First-principles data

Formula, Space group, System, Method, Remark, "ρ(295 K) of a square wire, w = h = 5 nm [μΩ cm]", "ρ(295 K) of a square wire, w = h = 10 nm [μΩ cm]", "ρ(295 K) of a square wire, w = h = 20 nm [μΩ cm]"
TiNi2Cu, "Pmmn, no. 59", "(111) top surface, current along [10-1], single crystal with fully diffuse surfaces, with the a axis shorter than b", r2SCAN + a Boltzmann size-effect model, not checked against measurements; its bulk resistivity comes from a calculation that missed its lab check, 55.6, 37.0, 27.8
B20 RhSi, P213, "(111) top surface, current in that plane and perpendicular to [10-1], single crystal with fully diffuse surfaces", r2SCAN + a Boltzmann size-effect model, not checked against measurements; its bulk resistivity comes from a calculation that missed its lab check; leaves out conduction by topological surface states, 225, 146, 105
LiCu2Ge, Fm-3m, "(111) top surface, current in that plane and perpendicular to [10-1], single crystal with fully diffuse surfaces", r2SCAN + a Boltzmann size-effect model, not checked against measurements; its bulk resistivity comes from a calculation that missed its lab check, 25.0, 15.9, 11.4
Ag, "Fm-3m, no. 225", "(111) top surface, current in that plane and perpendicular to [10-1], single crystal with fully diffuse surfaces", r2SCAN + a Boltzmann size-effect model, not checked against measurements, 19.8, 10.7, 6.16